Simulation summary

Ge$_2$NbTi (Cmmm), under +1.2% shear between [010] and [001] | GGA-PBE | mean density of states in a window of roughly ±0.2 eV centred on E$_F$: 0.524 states/eV per atom | energy relative to the unstrained structure: 0.268 meV per atom | stress in shear: 0.425 GPa
NbO$_6$RuSr$_2$ (P4/mbm) | GGA-PBEsol | formation enthalpy: -2.53 eV/atom